{"compound": "the gas-phase dissociative ionization e⁻ + Si(iPr)Cl2 → SiCl2 + iPr⁺ + 2 e⁻", "method": "PBE0-D3(BJ)//ωB97X-D3(BJ)", "remark": "not checked against measurements", "thermodynamic threshold (T = 0 K) [eV]": 9.21}
{"compound": "bcc W", "system": "Mo_W center", "method": "r2SCAN", "remark": "the same calculation in PBEsol missed its lab check", "relaxation volume ΔV_rel [Å^3]": -0.3, "strain derivative of the formation energy under tensile biaxial strain in the (110) plane [meV/%]": 6, "slope of defect formation energy vs. axial tensile strain, uniaxial stress in the [100] direction [meV/%]": 2}
{"compound": "CaBe2Ge2-type LaIr2Si2", "system": "at the r2SCAN equilibrium geometry", "method": "r²SCAN with spin–orbit coupling + Boltzmann transport with a constant mean free path", "remark": "not checked against measurements", "transverse orbital magnetoresistance Δρ/ρ at Bλ = 100 T nm (averaged over three axes) [%]": 0.92, "transverse orbital magnetoresistance Δρ/ρ at Bλ = 1000 T nm (averaged over three axes) [%]": 27, "orbital LMR at B × MFP = 100 T nm (mean of three axes) [%]": 0.14, "orbital LMR at B × MFP = 1000 T nm (mean of three axes) [%]": 2.7}
{"compound": "the gas-phase reaction YCp2(SH) → YCp2 + SH", "method": "r²SCAN-D4//PBE0-D3(BJ)", "remark": "not checked against measurements", "DH_298 (bond dissociation enthalpy) [kJ mol⁻¹]": 410.5}
{"compound": "Si_Hf at the 180° domain wall on (010) in polar orthorhombic HfO2 (space group Pca2_1)", "system": "defect of charge 0 at (0, 0, 0) in paraelectric parent coordinates, one per 53 Å² of wall, tetragonal pattern unreversed, polar layers unshifted", "method": "r²SCAN+rVV10", "remark": "not checked against measurements; the wall slides freely from some places; the wall is held partway through a step, so it depends on the defects' spacing", "binding energy of the defect to the domain wall, positive for attraction [eV]": 0.941}
{"compound": "gas-phase ion-pair formation e⁻ + guan → (CH3)2CHNCNCH(CH3)2⁺ + NMe2⁻ + e⁻", "system": "parent molecule: the neutral radical of the N,N'-diisopropyl-2-dimethylamidoguanidinato ligand", "method": "PBE0-D3(BJ)//ωB97X-D3(BJ)", "remark": "not checked against measurements", "thermodynamic threshold (T = 0 K) [eV]": 8.55}
{"compound": "transition state of the gas-phase protolysis NiCp2 + N2H4 → Ni(NH2NH)Cp + CpH", "system": "triplet channel", "method": "ωB97X-D3(BJ)", "forming H–C bond length [Å]": 1.19, "Mayer bond order (MBO) of the H–C bond being formed": 0.72}
{"compound": "isolated system of one neutral phosphorus atom and one neutral silver atom", "system": "most stable electronic state found, E = 0 for the dissociated atoms", "method": "scalar-relativistic MP2", "remark": "not checked against measurements", "energy relative to the separated atoms at R = 2 Å [eV]": -0.977, "energy relative to the separated atoms at R = 2.2 Å [eV]": -1.479}
{"compound": "amorphous In-Zn oxide (In:Zn = 1:3)", "system": "Zn atom (bonded to 4 O at 1.94 to 2.02 Å), defect-free, quenched sample 2", "method": "LAK on r²SCAN geometries", "remark": "such values missed their lab check; a learned potential made the glass", "⁶⁷Zn quadrupolar coupling constant C_Q [MHz]": 14.0}
{"compound": "wurtzite ZnO", "space_group": "P63mc", "system": "Sb on Zn's site, charge +3, no free-carrier scattering, 1e20 defects/cm³", "method": "PBEsol (partly with r²SCAN force constants) + T-matrix and Boltzmann transport", "remark": "the same calculation in r2SCAN missed its lab check on dopants that give free carriers; the defect's scattering is probably a little low; the change in the bonds probably reaches beyond the atoms calculated; the longest shear waves are probably too slow", "average rate of phonon scattering by defects at 0.5 THz from bond-stiffness changes alone [ns⁻¹]": 0.64, "average rate of phonon scattering by defects at 1 THz from bond-stiffness changes alone [ns⁻¹]": 10}
{"compound": "vacancy-compensated Be-doped wurtzite Al0.75Sc0.25N (Be on 18.8% of cation sites, vacancies on 6.25% of N sites)", "system": "zero stress, one Al27Sc12Be9N45 SQS supercell, best unconstrained minimum-energy path found for switching 48 f.u.", "method": "r²SCAN+rVV10", "remark": "not checked against measurements", "ferroelectric switching energy barrier [meV per formula unit]": 36.9}
{"compound": "Ta in place of one Ru atom 0.2 Å below the Ru/Si-terminated CsCl-type RuSi(110) surface", "method": "r²SCAN+rVV10 on rescaled rev-vdW-DF2 geometries", "remark": "the same calculation in rev-vdW-DF2 missed its lab check on pure metals", "E_f(Ta_Ru) with respect to solid Ta and Ru [eV]": 1.01, "segregation energy E_seg with respect to the same type of site at a depth of 4.2 Å (negative if this site is favoured) [eV]": -1.30}
{"compound": "H2F3⁻-mediated Si–N bond breaking in the Si(NH2)3-N(SiH3)2 cluster model of silicon nitride in water", "system": "plus 3 explicit H2O, etchant conc. 1 M, proceeding associatively", "method": "PBE0-D3(BJ)/SMD//B3LYP-D4", "remark": "this method missed its lab check; in ωB97M-V/SMD it lies below a neighboring minimum, so is no barrier from that side", "Gibbs energy ΔG of transition state 2 (transfer of hydrogen) relative to the infinitely separated reactants at 25 °C [kJ mol⁻¹]": 3.3}
{"compound": "dangling bond on a silicon atom with two Si and one O nearest neighbors, in the vicinity of the Al2O3/Si(001) interface", "system": "0.6 Å into the Si from interface 1, the upper (001) face of Si against Al2O3, total charge 0, reaction: Si• + H2 → Si-H + H", "method": "r2SCAN", "remark": "one path at one site in one model; the released atom ends up bonded, not free; may include a change elsewhere in the stack; the same calculation in HSE06 missed its lab check", "forward activation energy [eV]": 0.85}
{"compound": "the aqueous cleavage of the W-O bond of WO2(OH)-OWO2OH (a cluster model of WO3) by water", "system": "3 further explicit waters, in pure water, hydrolysis", "method": "ωB97M-V/SMD//B3LYP-D4", "remark": "this method missed its lab check; the metal has fewer neighbors than in many solids, so may react far more easily than its film; the metal may hold too few waters; ωB97M-V's barriers on metals are below measured ones; forms with a further bridge, which can be much lower, were left out", "activation free energy at 25 °C (largest rise from the reactants or any earlier minimum) [kJ mol⁻¹]": 52.1, "decadic logarithm of the Eyring–Polanyi rate per bond in s⁻¹ at 25 °C in neat water": 3.7}
{"compound": "hexagonal La2O3", "space_group": "P-3m1, #164", "system": "Al_La center, charge -1, spin 1/2, about Cs symmetry, nucleus: La with 7 O at 2.34 to 2.77 Å, 4.09 Å from the atom with the most spin, mean of 2 alike", "method": "DD-PBE0 on HSE06 geometries", "remark": "the cell is far too small for this state", "∫(ρ↑ − ρ↓) dV over the atom's Voronoi cell [electrons]": 0.004}